Computed values

Formula	Symmetry	Case	Method	Remark	Computed band gap [eV]
Ga5AlAs6	P3m1	+1.6% uniaxial strain along [1-100], other dimensions held	PBE+D3(BJ)	doubtful: the gap is so narrow that the bands may be crossed or inverted	0.11